First-principles data

compound & symmetry & system & method & remark & result \\
\hline
GaAlNP & P3m1, trigonal & (0001) biaxial strain, ε = -3% & DFT-LDA & - & strain energy 20.66 meV/atom; mean biaxial stress (tension positive) -7.778 GPa \\
HfZr₂TiO₈ & P4̄2m, tetragonal & (001) biaxial strain, ε = -0.75% & GGA-PBE & - & strain energy 1.680 meV/atom; mean biaxial stress (tension positive) -2.951 GPa \\
Si₃Ge₅ & Pmm2, orthorhombic & (100) biaxial strain, ε = +1.5% & PET-OMat-S (machine-learned potential) & - & strain energy 4.690 meV/atom; mean biaxial stress (tension positive) 2.230 GPa \\
pyrochlore La₂Ti₂O₇ & Fd3̄m, cubic & -1.5% uniaxial strain parallel to [110] & GGA-PBE & - & strain energy 2.263 meV/atom; uniaxial stress σ (positive in tension) -3.562 GPa \\
HfZrO4 & P21 & +0.8% biaxial strain in the (100) plane & PET-OMAD-S (machine-learned potential) & - & strain energy 1.760 meV/atom; mean biaxial stress (tension positive) 3.019 GPa \\
Hf₃Mo₂CrN₆ & P3m1, trigonal & +2% [112̄0] uniaxial strain, lateral dimensions fixed & SevenNet-l3i5 (machine-learned potential) & not the ground state & strain energy 4.460 meV/atom; uniaxial stress σ (positive in tension) 6.552 GPa \\
TlAlSb₂ & P4̄m2, tetragonal & +1.5% shear deformation between [100] and [001] & PET-OMAD-S (machine-learned potential) & - & strain energy 0.559 meV/atom; shearing stress (τ) 0.376 GPa \\
In₂GaAl₃N₆ & Cm, monoclinic & (001) biaxial strain, ε = -1.2% & GGA-PBE & - & strain energy 3.505 meV/atom; mean biaxial stress (tension positive) -3.700 GPa \\
8H-ZnS & P63mc & -3% biaxial strain in the (0001) plane & PET-OMAD-S (machine-learned potential) & - & strain energy 17.54 meV/atom; mean biaxial stress (tension positive) -5.016 GPa \\
Ge₄S₂SeTe & Pm, monoclinic & +2% uniaxial strain parallel to [100] & rev-vdW-DF2 & - & strain energy 0.564 meV/atom; uniaxial stress σ (positive in tension) 0.373 GPa \\
Cd₂ZnS₂Se & Imm2, orthorhombic & (010) biaxial strain, ε = -1.6% & GGA-PBE & - & strain energy 4.083 meV/atom; mean biaxial stress (tension positive) -1.472 GPa \\
Pt2Ni3Cu5 & C2/m & +1.5% uniaxial strain along [100] & EAM (force field) & - & strain energy 1.454 meV/atom; uniaxial stress σ (positive in tension) 2.673 GPa \\